formula, space group, system, functional, result
high-temperature LaBO3, -, "nitrogen substituting for oxygen (NO) (site 1 of 2), 1 out of 18", MACE-MPA-0 (machine-learned potential), substitution energy E_sub 4.72 eV
Sr2Cl2BrI, R3m, -, HSE06@PBE, computed E_g (direct) 5.189 eV
Al1 O3 Y1, "R-3c, #167", -, HSE06, computed band gap 6.76 eV
ordered Na2S0.5Se0.5(101) surface, "P4/mmm, #123", 3.8 Å thin film, SevenNet-l3i5 (machine-learned potential), surface energy γ 0.21 J m⁻²